Formula; Space group; System; Theory; Remark; Result
Pt7Cu; Fm-3m; -; HISS; -; D(E) averaged from about 0.4 eV below to about 0.4 eV above E_F 0.776 states/eV per atom
RhSbO4; P21/c; (010) surface, 6.9 Å film; BLYP; -; electron affinity 5.69 eV
thulium (Tm); -; thin film exposing the (001) face, about 8 Å thick, with lanthanum in place of the outermost thulium; PBEsol+SOC; doubtful; D(E) averaged from about 0.2 eV below to about 0.2 eV above E_F 4.625 states/eV per atom
Mn3SnGe2; P6/mmm; lead on the tin site (PbSn), 1-in-6 replacement; r²SCAN; -; "a-axis length 5.295 Å; lattice parameter c 4.013 Å; average nearest-neighbor distance at the 6-coordinate dopant site 2.672 Å; ΔV_atom/V_atom 0.527 %"
Mg2IrAl3; R-3m; neutral magnesium antisite on the aluminum site (MgAl), 24-atom supercell; r2SCAN+SOC; -; D(E) averaged from about 0.4 eV below to about 0.4 eV above E_F 0.316 states/eV per atom
BeZn3S4; P-43m; Ga substituting for Zn, 1 in 12; r2SCAN+rVV10; -; "total spin moment per cell 1 μ_B; maximum local spin moment 0.271 μ_B"
Hf5GaSb3; P6_3/mcm; bismuth on the antimony site (BiSb), 1-in-12 replacement; r²SCAN; -; "a-axis length 8.600 Å; lattice parameter c 5.769 Å; average nearest-neighbor distance at the 13-coordinate dopant site 3.200 Å; ΔV_atom/V_atom 0.503 %"
ScIn2AlN4; R3m; -; r²SCAN; -; theoretical direct band gap 2.124 eV
TiMo3N4; P6_3/mmc; -; rVV10; -; D(E) averaged from about 0.4 eV below to about 0.4 eV above E_F 0.458 states/eV per atom
Ca2Au2Al; -; thin film exposing the (100) face, ~15 Å thick, indexed on the ordered crystal's axes, outermost Au replaced by Hg; HSE06; -; D(E) averaged from about 0.2 eV below to about 0.2 eV above E_F 0.433 states/eV per atom
Sn4Ge6S2Te5Se3; Pm; -; PBEsol; -; V/N 25.5 A^3/atom
Ta2Sn; I4/mmm; titanium on the tantalum site (TiTa), 1-in-18 replacement; r²SCAN; -; energy of substitution -0.54 eV
Sr3Pt7Au2; C2/m; neutral platinum antisite on the gold site (PtAu), 36-atom supercell; PBEsol; doubtful: it relaxed to a cell whose proportions differ from the given one's by over 8%; D(E) averaged from about 0.4 eV below to about 0.4 eV above E_F 0.537 states/eV per atom
Sc6CuAuAl4; I4/mmm; -; r²SCAN; -; "D(E) averaged from about 0.4 eV below to about 0.4 eV above E_F 0.625 states/eV per atom; Voigt–Reuss–Hill shear modulus 43.21 GPa; Hill-averaged Young's modulus 111.5 GPa; ν_H 0.290; polycrystalline longitudinal sound velocity 5.596 km/s; transverse elastic wave velocity in the polycrystal 3.046 km/s"
PbSn4S5; I4; (100) surface, 9.1 Å film; LDA; -; theoretical direct band gap 1.110 eV
Pt4Pd3Al; I4/mmm; neutral aluminum antisite on the palladium site (AlPd) (next to 4 Pd and 8 Pt), 32-atom supercell; r²SCAN; -; "avg. 1NN radial relaxation around the defect (+ outward, − inward) -0.032 Å; max. displacement of host atoms 0.046 Å"